Calculated properties

At the r²SCAN+rVV10 level, monoclinic Ag2Te2S (C2/m, #12) (remark: without LO-TO splitting) shows a highest phonon wavenumber at q = 0 (without LO–TO splitting) of 308 cm⁻¹.
At the r²SCAN level, hexagonal V2Cu3Sb4 (P6_3/mmc, #194) (remark: without LO-TO splitting) shows a highest phonon wavenumber at q = 0 (without LO–TO splitting) of 307 cm⁻¹.
According to r²SCAN, hexagonal HoMn6Sn6 (P6/mmm, #191) (remark: without LO-TO splitting) has a highest phonon wavenumber at q = 0 (without LO–TO splitting) of 252 cm⁻¹.
According to r²SCAN, BaAgW2O8 (P-1) (remark: without LO-TO splitting) has a highest phonon wavenumber at q = 0 (without LO–TO splitting) of 920 cm⁻¹.
At the r²SCAN level, FeAl2Se3S (P1) (remark: without LO-TO splitting) shows a highest phonon wavenumber at q = 0 (without LO–TO splitting) of 413 cm⁻¹.
At the r²SCAN level, orthorhombic Tb2FeC4 (Ibam, #72) (remark: without LO-TO splitting) shows a highest phonon wavenumber at q = 0 (without LO–TO splitting) of 1332 cm⁻¹.
According to r²SCAN+rVV10, monoclinic Li2Nb4O11 (C2/m, #12) (remark: has imaginary modes; without LO-TO splitting) has a highest phonon wavenumber at q = 0 (without LO–TO splitting) of 962 cm⁻¹.
According to r²SCAN, rhombohedral Mg2ZnTeO6 (R3, #146) (remark: without LO-TO splitting) has a highest phonon wavenumber at q = 0 (without LO–TO splitting) of 706 cm⁻¹.
At the r²SCAN+rVV10 level, monoclinic MgSn5Te6 (C2/m, #12) (remark: without LO-TO splitting) shows a highest phonon wavenumber at q = 0 (without LO–TO splitting) of 171 cm⁻¹.
According to r²SCAN+rVV10, tetragonal ordered Mg0.2Cd0.8S (I-4, #82) (remark: without LO-TO splitting) has a highest phonon wavenumber at q = 0 (without LO–TO splitting) of 347 cm⁻¹.
According to r²SCAN, Ba8Bi4O17 (Cm) (remark: has imaginary modes; without LO-TO splitting) has a highest phonon wavenumber at q = 0 (without LO–TO splitting) of 625 cm⁻¹.
At the r²SCAN level, rhombohedral CoAl2Cr3S8 (R3m, #160) (remark: without LO-TO splitting) shows a highest phonon wavenumber at q = 0 (without LO–TO splitting) of 415 cm⁻¹.
At the r²SCAN level, orthorhombic TlTaWO6 (Ima2, #46) (remark: without LO-TO splitting) shows a highest phonon wavenumber at q = 0 (without LO–TO splitting) of 978 cm⁻¹.
According to r²SCAN+U, monoclinic NiSn2F6 (C2/c, #15) (remark: without LO-TO splitting) has a highest phonon wavenumber at q = 0 (without LO–TO splitting) of 482 cm⁻¹.
At the r²SCAN+rVV10 level, galenobismutite (PbBi2S4) (remark: without LO-TO splitting) shows a highest phonon wavenumber at q = 0 (without LO–TO splitting) of 297 cm⁻¹.
At the r²SCAN level, rhombohedral ZnGeAsP (R3m, #160) (remark: without LO-TO splitting) shows a highest phonon wavenumber at q = 0 (without LO–TO splitting) of 380 cm⁻¹.
According to r²SCAN+U, monoclinic Co2TeO3 (C2/c, #15) (remark: without LO-TO splitting) has a highest phonon wavenumber at q = 0 (without LO–TO splitting) of 634 cm⁻¹.
According to r²SCAN+rVV10, tetragonal CuAuGa2Te4 (I-4, #82) (remark: without LO-TO splitting) has a highest phonon wavenumber at q = 0 (without LO–TO splitting) of 213 cm⁻¹.
According to r²SCAN+rVV10, HgCdS2 (P-4m2) (remark: without LO-TO splitting) has a highest phonon wavenumber at q = 0 (without LO–TO splitting) of 284 cm⁻¹.
At the r²SCAN level, CaGaIrO6 (P-31c) (remark: without LO-TO splitting) shows a highest phonon wavenumber at q = 0 (without LO–TO splitting) of 740 cm⁻¹.
At the r²SCAN level, monoclinic Gd(SO4)Cl (P2_1/c, #14) (remark: without LO-TO splitting) shows a highest phonon wavenumber at q = 0 (without LO–TO splitting) of 1243 cm⁻¹.
According to r²SCAN+U, MnHfSb2O8 (Cmmm) (remark: without LO-TO splitting) has a highest phonon wavenumber at q = 0 (without LO–TO splitting) of 792 cm⁻¹.
At the r²SCAN level, monoclinic GaAlS3 (Cc, #9) (remark: without LO-TO splitting) shows a highest phonon wavenumber at q = 0 (without LO–TO splitting) of 502 cm⁻¹.
At the r²SCAN level, orthorhombic HgSO4 (Pmn2_1, #31) (remark: without LO-TO splitting) shows a highest phonon wavenumber at q = 0 (without LO–TO splitting) of 1129 cm⁻¹.
According to r²SCAN+U, Fe3O2(PO4)2 (P21/c) (remark: without LO-TO splitting) has a highest phonon wavenumber at q = 0 (without LO–TO splitting) of 1143 cm⁻¹.
At the r²SCAN level, tetragonal InO (I4/mmm, #139) (remark: without LO-TO splitting) shows a highest phonon wavenumber at q = 0 (without LO–TO splitting) of 529 cm⁻¹.
According to r²SCAN, cubic Mn4Al13Si4 (F-43m, #216) (remark: without LO-TO splitting) has a highest phonon wavenumber at q = 0 (without LO–TO splitting) of 486 cm⁻¹.
According to r²SCAN, hexagonal Ba3GdRu2O9 (P6_3/mmc, #194) (remark: without LO-TO splitting) has a highest phonon wavenumber at q = 0 (without LO–TO splitting) of 784 cm⁻¹.
According to r²SCAN, LiScSi2O6 pyroxene (C2/c, #15) (remark: without LO-TO splitting) has a highest phonon wavenumber at q = 0 (without LO–TO splitting) of 1083 cm⁻¹.
According to r²SCAN, tetragonal Mg2ZnCrN4 (I-42m, #121) (remark: without LO-TO splitting) has a highest phonon wavenumber at q = 0 (without LO–TO splitting) of 860 cm⁻¹.
According to r²SCAN+rVV10, triclinic C16H10CdN6S2 (P-1, #2) (remark: without LO-TO splitting) has a highest phonon wavenumber at q = 0 (without LO–TO splitting) of 3206 cm⁻¹.
According to r²SCAN, monoclinic CsVO2(SeO3) (P2_1, #4) (remark: without LO-TO splitting) has a highest phonon wavenumber at q = 0 (without LO–TO splitting) of 987 cm⁻¹.